Calculated properties

compound; system; theory; remark; Em (adjacent Ta atom into the vacancy) [eV]
a vacancy of Ta in amorphous Ru37Ta37N26; mean over sites; PBEsol on r2SCAN geometries; "not checked against measurements; a learned potential made the glass; only 2 sites gave a value; sites were chosen for an easy hop of the host's atom"; 1.56